We ran transition-state theory on ωB97M-V//r2SCAN+rVV10 on the reaction EtI → I* + C2H5* (EtI = iodoethane) on amorphous Al2O3 with 7.2 OH per nm² (1.11 nm² cell, gas at 10 Pa) (remark: r2SCAN+rVV10 missed its lab check on sticking probabilities; one patch of a glass that a learned potential made; other bonds change too; the slab has a lower form; with estimated vibrations) and found that its log10 of the rate constant of the reaction from the adsorbed state in s⁻¹ (250 °C) is -2.3. When Fe in an interstitial position in monoclinic hafnium dioxide (#14) (charge 0, spin 1, about C1 symmetry, nucleus: O with 1 Fe at 2.02 Å and 3 Hf at 2.11 to 2.17 Å, 2.02 Å from the atom with the most spin) is calculated with HSE, the principal ¹⁷O hyperfine value (smallest in size) is -7.29 MHz, the principal ¹⁷O hyperfine value (middle in size) is -8.31 MHz, the principal ¹⁷O hyperfine value (largest in size) is -17.6 MHz and the core-polarization part of the isotropic ¹⁷O hyperfine coupling is 2.21 MHz. We ran r2SCAN+rVV10 on a restructured amorphous InGaZnO4 surface bearing OH groups following uptake of 3.4 HF per nm² (periodic surface cell, 1.16 nm² in area) (remark: a rebuilt layer, which a real surface needn't reach; from a provisional projection; one patch of a glass that a learned potential made) and found that its mean ICOHP of the intact back bonds to O before the modification (surface Ga bonded to 1 F of the added atoms) is -6.07 eV and its mean ICOHP of the intact back bonds to O after the modification (surface Ga bonded to 1 F of the added atoms) is -5.49 eV. We ran transition-state theory on optB88-vdW//r2SCAN+rVV10 on the reaction [S]* + Ru(tmm)(CO)3 → [S]Ru(tmm)(CO)2* + CO (Ru(tmm)(CO)3 = tricarbonyl(trimethylenemethane)ruthenium) at a full inhibitor layer of benzenethiol (bound by PhSH → C6H5* + S* + ½ H2; 1.9 per nm²) on bare Ru(0001) surface (1.57 nm² supercell, gas pressure 10 Pa) (remark: not checked against measurements; an unconfirmed saddle; with estimated vibrations) and found that its log10 of the net rate per site in s⁻¹, ignoring competing reactions (150 °C) is -10.2, its log10 of the net rate per site in s⁻¹, ignoring competing reactions (250 °C) is -8.5 and its log10 of the net rate per site in s⁻¹, ignoring competing reactions (350 °C) is -7.3. When O on Sb's site in free-standing monolayer antimonene (buckled honeycomb) is calculated with r2SCAN+rVV10 + SOC (remark: such values missed their lab check), the transition level above valence band (+1/0) is -0.39 eV, the transition level below conduction band (+1/0) is 1.62 eV, the transition level relative to the vacuum level (+1/0) is -5.19 eV, the transition level above valence band (0/-1) is 0.86 eV, the transition level below conduction band (0/-1) is 0.37 eV and the transition level relative to the vacuum level (0/-1) is -3.94 eV. We ran HSE06+D3(BJ) on an O dangling bond (backed by one Hf) near the interface of amorphous HfO2 on monolayer WS2 (2.0 Å into the amorphous HfO2 from interface 1, Fermi level at the VBM of monolayer WS2, against H2 molecules) (remark: one site in one model; not checked against measurements) and found that its formation energy from the H-passivated site (charge +1) is 2.58 eV, its formation energy from the H-passivated site (charge 0) is 3.06 eV and its formation energy from the H-passivated site (charge -1) is 3.46 eV. When wurtzite AlN with La on 16.7% of the cation sites ((0001) film at +3% biaxial strain, one quasi-random Al40La8N48 cell) is calculated with r2SCAN+rVV10 (remark: not checked against measurements), the longitudinal sound speed along c at open circuit is 8.44 km/s. We ran r²SCAN on sulfur on the Al sublattice at the Σ3 (112)[1-10] symmetric tilt grain boundary in NiAl with the CsCl structure (with 1.24 solute atoms per square nanometre) and found that its shortest S-Ni distance is 2.21 Å, its shortest S-Al distance is 2.62 Å and its expansion normal to the boundary, relative to the clean one is -0.01 Å. When wurtzite AlN with La on 8.33% of the cation sites ((0001) film at -3% biaxial strain, one quasi-random Al44La4N48 cell, uniform polarization reversal through the layered hexagonal structure) is calculated with GGA-PBEsol (remark: the same calculation in r2SCAN+rVV10 missed its lab check; real films switch at far lower fields), the intrinsic coercive field from the path's steepest slope (forward) is 57.2 MV/cm and the intrinsic coercive field from the path's steepest slope (backward) is 54.3 MV/cm. We ran ωB97M(2)//PBE0-D3(BJ) on the gas-phase reaction IrI3 + H2 → IrHI2 + HI (remark: not checked against measurements; a ground state's spin is unsure) and found that its reaction enthalpy at 298 K is 34.5 kJ/mol. We ran ωB97M-V//ωB97X-D3(BJ) on the gas-phase dissociation Si(OMe)2(OtBu)⁻ → Si(OMe)2 + OtBu⁻ (remark: not checked against measurements) and found that its dissociation energy at 0 K is 2.44 eV. We ran r²SCAN on an extra Ga atom in amorphous In2O3 (Fermi level at mid-gap) (remark: not checked against measurements; a learned potential made the glass) and found that its most stable charge state is 3 e.